Computed values

PBEsol gives tetragonal Ba2ZrTiO6 (P4mm) a volume of 13.7 Å³/atom.